compound	symmetry	case	functional	result
CsNiC3N3S3	P2_1/c, #14	-	DFT-HSE06	length of lattice vector a 5.597 angstrom; cell length b 13.85 angstrom; lattice parameter c 13.39 angstrom
ordered BaCuCrTe0.5S2.5	Pm, #6	-	DFT-HSE06	theoretical band gap 1.24 eV
Sn2ZrF8	C2/m, #12	Bi_Sn center, 1 in 6	DFT-HSE06	theoretical energy separation between the highest filled and lowest empty states 2.194 eV; cell spin magnetic moment 1 μB
V8Co(110)	I4/mmm, #139	12.3 Å film	DFT (LDA)	work function Φ 5.23 eV
Ge7Si5	Pm	neutral Ge vacancy (site 6 of 7), 24-atom cell, Si-rich	DFT-r2SCAN	formation energy 3.66 eV
ordered Zr0.25Ti0.75V2	P3m1, #156	Hf_Ti center (next to 1 Ti, 12 V and 3 Zr), 1 in 9	PET-OMat-S (machine-learned potential)	ΔE_sub -0.17 eV
CaTiS3 (calcium titanium sulfide)	I4/mcm, #140	-	evGW0@r²SCAN	theoretical band gap 0.90 eV
ordered MgSn0.5Si0.5As2(100)	I-4, #82	6.0 Å film	DFT (LDA)	CBM depth below vacuum 4.08 eV
Pt2Pd3Zn2	-	thin film exposing the (100) face, about 13 Å thick (on the ordered crystal's own axes), with Cu for the outermost Pd	DFT-r2SCAN	average DOS within approximately ±0.2 eV of the Fermi level 0.496 states/eV per atom
AgIn4	I4/mmm, #139	-	WC	elastic stiffness c44 2.66 GPa; Hill-averaged Poisson ratio 0.448; longitudinal sound speed in the polycrystalline material 2.672 km s⁻¹; isotropic aggregate V_S 0.818 km s⁻¹; Debye temperature Θ_D from the average sound velocity 96.67 K
HfO2 (hafnium(IV) oxide)	Pca2_1, #29	W_Hf center, 1 in 8	DFT-PBEsol	ΔE_sub 6.21 eV
Ti8C3N4	C2/m	-	optB88-vdW	average DOS within approximately ±0.4 eV of the Fermi level 0.347 states/eV per atom
Sc4IrNi2(0001)	R-3m, #166	21.5 Å film	mBEEF	work function Φ 2.72 eV
BaAg2Ge2	-	thin film exposing the (100) face, about 9 Å thick	DFT-PBEsol	work function Φ 3.74 eV
Ti2TaIr	P4/mmm	(110) surface, 4.4 Å film	v2-sregTM	theoretical band gap 0.00 eV
VW2(001)	I4/mmm, #139	4.6 Å film	TM	average DOS within approximately ±0.2 eV of the Fermi level 1.245 states/eV per atom